First-principles data

RbTi2O3N [P-1] | r2SCAN+rVV10 | bulk modulus 88 GPa
pyrochlore Cd2Ta2O7 | HSE06 | enthalpy of formation -2.3 eV per atom